Task: estimate the GGA-PBEsol result for PtSr2H4 (I4/mmm, no. 139).
Answer: ΔEf -0.6 eV per atom

Q: What does HSE give for PtIr3 (R-3m, no. 166) (remark: doubtful: it includes the strain energy of another functional's geometry)?
A: The ΔEf is 0.0 eV per atom.

Task: estimate the r²SCAN result for Ga2BiLaO6 (R3, no. 146).
Answer: ΔEf -2.3 eV per atom

Q: What does r²SCAN give for Zn2AuZr3 (P4/mmm, no. 123)?
A: The ΔEf is -0.4 eV per atom.

Task: estimate the PET-OMat-S (machine-learned potential) result for BiTlS2 (R3m, no. 160).
Answer: ΔEf -0.4 eV per atom

Task: estimate the rVV10 result for ordered In0.5Al0.5Cl3 (C2, no. 5).
Answer: ΔEf -1.5 eV per atom

Task: estimate the TPSS result for Ti3Mo2Cu (P4/mmm).
Answer: ΔEf -0.1 eV per atom

Q: What does LAK give for AlTa2HfC4 (Pmmm, no. 47)?
A: The ΔEf is -0.6 eV per atom.

Q: What does HSE give for MnPt8 (I4/mmm) (remark: doubtful)?
A: The ΔEf is -0.3 eV per atom.

Task: estimate the GGA-PBEsol result for Tl2BaAs2 (R-3m, no. 166).
Answer: ΔEf -0.4 eV per atom

Task: estimate the rMS-RPBEl result for TaSi5Mo2Ru4 (I4/mmm, no. 139).
Answer: ΔEf -0.4 eV per atom

Task: estimate the GGA-PBEsol result for B5N2SbPAs (Cm, no. 8).
Answer: ΔEf 0.0 eV per atom